At the ωB97X-D3(BJ) level, the gas-phase ligand exchange InHCl2 + AlH3 → InH2Cl + AlH2Cl shows a reacting In-Cl bond length in reactant 1 of 2.30 Å, a Mayer's bond order for the reacting indium-chlorine bond in the first-listed reactant of 1.02, a Hirshfeld atomic charge on indium in reactant 1 of 0.62 e, a second reactant's reacting Al–H bond length of 1.59 Å, a Mayer bond order (MBO) of the reactive Al–H bond in the second reactant of 0.95 and a Hirshfeld (stockholder) charge of aluminum in the second reactant of 0.49 e.